Within HSE06, a N-on-O substitution (NO) in zircon-type HfSiO4 (total magnetic moment 2 μB for q = +3 and 1 μB for q = +2, metastable configuration at q = +2) (remark: one charge is never the lowest (negative U); the same atoms are lower as another defect; the spin is unsure; such barriers missed their lab check, and real ones can be far lower) is found to have a Marcus capture barrier (electron capture at charge +3) of 2.03 eV, a classical capture barrier from the configuration-coordinate curves (hole capture at charge +2) of 0.00 eV and a Marcus capture barrier (hole capture at charge +2) of 0.01 eV.
Within CCSD(T)//ωB97X-D3(BJ), the gas-phase dissociative electron attachment e⁻ + PMe2(OSiMe3) → PMe2 + OSiMe3⁻ (remark: not checked against measurements) is found to have a thermochemical threshold energy at 0 K of 1.32 eV.
Within r2SCAN ΔSCF, an O atom (of a hydroxyl; neighbours Zn at 1.92 Å (which has 4 O), Zn at 2.08 Å (5 O), Zn at 2.09 Å (4 O); H at 1.003 Å; 1.0 Å from the defect) at interstitial H (charge +1; as a hydroxyl; nearest metals Zn at 2.5 Å, Zn at 2.6 Å, Zn at 2.6 Å, Zn at 2.7 Å and Zn at 2.7 Å) in amorphous Ga-Zn-O with Ga:Zn = 1:5 (remark: a learned potential made the glass; includes a lasting rearrangement of the glass; without the cell's charged background, about 0.2 eV higher per unit of positive charge) is found to have a core-level O 1s binding-energy shift (relative to its element's mean in the defect-free film) of 1.42 eV.
Within RPBE//r2SCAN+rVV10, the etch reaction GaF3(s) + CF3COOH(g) → GaF2(CF3COO)(g) + HF(g) of bulk solid GaF3 (space group R-3c) (remark: only r2SCAN+rVV10 has a lab check's verdict) is found to have an overall reaction energy per atom removed of 0.99 eV.